Computed values

* wurtzite AlN [P6_3mc], Mn dopant on an Al site (Mn_Al), charge +1, spin 3/2, about Cs symmetry, nucleus: Al with 4 N at 1.87 to 1.95 Å, 3.08 Å from the atom with the most spin: hybrid DFT (HSE06) aluminum-27 nuclear quadrupole coupling eQV_zz/h 7.53 MHz, EFG asymmetry (Vxx − Vyy)/Vzz 0.03, spin density integrated over the atom's Voronoi cell 0.004 electrons, site-projected net spin of s character (PAW sphere) 0.002 electrons, p-projected spin magnetization within the atom's PAW sphere 0.002 electrons
* a-In–Ga–Zn–O with cation ratio In:Ga:Zn = 1:4:1, O atom (of those within 4 Å) whose 1s level changes most at an O vacancy (charge +2): HSE06 ΔSCF on r2SCAN geometries (remark: not checked against measurements; a learned potential made the glass; most sites include a lasting rearrangement of the glass) dispersion (1 s.d.) of oxygen 1s core-level shifts among 34 sites 0.52 eV
* gaseous YCl3(thf), name: trichloro(tetrahydrofuran)yttrium: G0W0@ωB97X-D3(BJ)//ωB97X-D3(BJ) (remark: not checked against measurements) ionisation energy of occupied level 19, counted from the highest, degenerate levels grouped 26.4 eV, ionisation energy of occupied level 20, counted from the highest, degenerate levels grouped 32.6 eV, ionisation energy of occupied level 21, counted from the highest, degenerate levels grouped 32.9 eV, ionisation energy of occupied level 22, counted from the highest, degenerate levels grouped 34.2 eV
* CH2C(C)OH adsorbed on Ir(100): rev-vdW-DF2 q_Bader(ads) -0.27 e, ΔΦ (after minus before adsorption) at one adsorbate per 1.19 nm² -0.47 eV, harmonic ν_max of the adsorbate 3444 cm^-1
* reaction Co(EtCp)2* → Co(cyclo[C(CHCH3)CHCHCHCH])(EtCp)* + H* on Si-terminated CoSi2(111) precovered with 6.1 Co per nm², lateral cell area: 1.49 nm²: harmonic transition-state theory on rev-vdW-DF2 (remark: this method missed its lab check on clean surfaces' barriers; may be too fast, as any rise to the separated fragments isn't counted) log₁₀ of the forward rate constant kf (s⁻¹) at 200 °C 9.5, log₁₀ of the forward rate constant kf (s⁻¹) at 300 °C 10.1, log₁₀ of the forward rate constant kf (s⁻¹) at 400 °C 10.5, log10 of the probability of reaction per surface impingement from the gas at 300 °C 0.0
* 2-atom magnesium nucleus on the clean MgO(100) surface, lowest-energy structure found, unreacted with the surface: rev-vdW-DF2 (remark: the same calculation in r2SCAN+rVV10 missed its lab check) island binding energy per atom with respect to well-separated adatoms (> 0 if bound) 0.00 eV, E_detach (one atom to an isolated adatom) -0.01 eV, energy per metal atom referenced to the bulk phase of the metal 1.01 eV, per-atom atomization energy of the supported cluster, to free atoms and the bare surface 0.36 eV
* Fe_3 cluster on monolayer MoTe2, lowest-energy structure found, unreacted with the surface: rev-vdW-DF2 (remark: the same calculation in r2SCAN+rVV10 missed its lab check; an atom lies within the surface; rests on an intact structure that is metastable against reacting with the surface) energy per metal atom referenced to the bulk phase of the metal 2.08 eV, per-atom atomization energy of the supported cluster, to free atoms and the bare surface 2.95 eV
* F at the Mo(110)/bilayer graphene coincidence interface, solute density one per 1.12 nm², 16:22 coincidence cell, 6.2° rotation, graphene strained by -0.1% and -2.6%: RPBE+D4 (remark: the same calculation in r2SCAN missed its lab check; an idealized interface, with no sites tried inside the graphene; its dispersion energy is unsure; its electronic state is unsure) Rice-Wang strengthening energy per solute atom (negative if embrittling) with the solute on the graphene fracture surface 1.42 eV
* interstitial La in amorphous GeO2, lowest-energy site per supercell, averaged over supercells: r2SCAN+rVV10 on r2SCAN geometries (remark: not checked against measurements; a learned potential made the glass) (+3/+1) transition level above the valence band 1.53 eV
* (0001)-oriented α-Al2O3 with a hydroxylated surface (15.3 bridging OH sites/nm²), band of the O-H stretch of hydrogen-bonded OH bonded to two Al (one mode per cell) at the reacting site before the step O-H* + Si(nPr)Cl3 → O-Si(nPr)Cl2* + HCl, A_cell = 1.4 nm²: r2SCAN+rVV10 (remark: such values missed their lab check in r2SCAN+rVV10) ω_harm 3584 cm^-1, harmonic vibrational frequency upon H-to-D isotopic substitution 2609 cm^-1
* hydroxylated α-cristobalite SiO2(101) (single silanols, 4.9 OH/nm²), band of the O-H stretch of weakly hydrogen-bonded OH bonded to Si (the highest in wavenumber of 3 such; 2 modes per cell) at the reacting site after the step Hf-O-H* + ZrCl4 → Hf-O-ZrCl3* + HCl (earlier: HfCl4 binds at O-H and loses Cl as HCl, then H2O replaces the grafted group's Cl with OH, releasing HCl (three times)), A_cell = 1.6 nm²: r2SCAN+rVV10 (remark: such values missed their lab check in r2SCAN+rVV10; the product may have lower forms; rough for a hydrogen-bonded group) Morse-corrected vibrational frequency 3571 cm^-1
* amorphous Ga-Zn oxide (Ga:Zn = 5:1), O atom (neighbours Ga at 1.81 Å (which has 4 O), Ga at 1.96 Å (5 O), Ga at 2.00 Å (5 O)), defect-free, quenched sample 6, 1 eV broadening, energy scale calibrated to ZnO's measured peak: LAK with a full core hole on r2SCAN geometries (remark: such values missed their lab check; a learned potential made the glass) O K-edge absorption threshold (taken at a cross-section of 0.25 Mb) 532.75 eV, center of mass of the O K-edge XAS spectrum between 528 and 548 eV 538.87 eV, O K-edge XANES peak energy (peak 1 of 3) 534.5 eV, photon energy of O K-edge absorption peak 2 of 3 540.6 eV, O K-edge XANES peak position (peak 3 of 3) 544.3 eV
* Si-I, Se-In pair (Se_Si–In_Si), charge 0, spin 1/2, about C3v symmetry, nucleus: Se with 3 Si at 2.48 Å and 1 In at 2.74 Å, part of the defect, 2.48 Å from the atom with the most spin: hybrid DFT (HSE06) (remark: probably depends on the cell's size) spin density integrated over the atom's Voronoi cell 0.034 electrons, site-projected net spin of s character (PAW sphere) 0.039 electrons, p-projected spin magnetization within the atom's PAW sphere -0.017 electrons, d-orbital spin population in the atom's PAW sphere 0.003 electrons
* cubic ZrC [Fm-3m], Cd dissolved, chemical potentials bounded by the elemental phases or spontaneous vacancy formation, competing compounds not considered: RPBE on r2SCAN geometries (remark: the same calculation in r2SCAN missed its lab check) activation energy for C-vacancy-mediated diffusion at equilibrium under Zr-rich conditions, referenced to the most stable site 3.01 eV, equilibrium activation energy Q for diffusion via C vacancies in the C-rich limit, measured from its lowest-energy site 3.99 eV
* reaction Mo(PhMe)2(g) + 20/3 (CH3)2NNH2(g) → Mo(s) + 20/3 CH3NCH2(g) + 20/3 HCN(g) + 22/3 CH4(g): r2SCAN+rVV10//rev-vdW-DF2 (remark: this method missed its lab check, putting depositions too far uphill) reaction energy from total electronic energies 5.08 eV, Gibbs free energy of reaction at 200 °C and 1 bar partial pressure of each gas -6.56 eV, Gibbs free energy of reaction at 300 °C and 1 bar partial pressure of each gas -8.66 eV, Gibbs free energy of reaction at 400 °C and 1 bar partial pressure of each gas -10.76 eV
* aqueous cleavage of the Ti-N bond of Ti(NH2)3-NHTi(NH2)3 (a cluster model of a nitrogen-rich nitride of Ti) by HO2⁻ (keeping its O-O bond), 3 extra explicit H2O, [etchant] = 1 M, incoming ligand coordinates to the metal first: PBE0-D3(BJ)/SMD//B3LYP-D4 (remark: this method missed its lab check; includes the metal's uptake of water; the metal may hold too few waters; forms with a further bridge, which can be much lower, were left out) Int4 free energy relative to the separate reactants at 25 °C (bond whole, new non-water group on the metal) -387.1 kJ/mol, fourth transition-state free energy with respect to infinitely separated reactants (titanium–nitrogen bond cleavage, 25 °C) -350.1 kJ/mol, ΔG(separated reactants → product complex) at 25 °C -377.6 kJ/mol